Simulation summary

DFT (r2SCAN) gives Sc₂ZrIr intermetallic in No. 62 a ρλ along the worst axis of 31.6 ×10⁻¹⁶ Ω m².

DFT (r2SCAN) predicts that Ta₂WBe₂ intermetallic in No. 127 has a ρλ along the worst axis of 16.3 ×10⁻¹⁶ Ω m².